[DFT (PBEsol)] Y2AgSe in Cmcm, (110) surface, 7.8 Å film: work function φ = 2.96 eV
[DFT (PBEsol)] FeZn2 in Cmcm: compression modulus = 128 GPa